First-principles data

With DFT-PBE, we obtain for InAlAsSb (space group Pmm2, #25) (+1.2% equibiaxial strain in (001)) a maximum distance from As to its first-shell neighbors of 2.698 Å and a lattice strain Δd/d_0 of the (001) planes of -1.220 %.
Calculations on RuCo₂PdSi₈ (space group Pmmm, #47) (at 16 gigapascals) with PET-OMat-S (machine-learned potential) yield a cell volume per atom of 13.0 A^3/atom.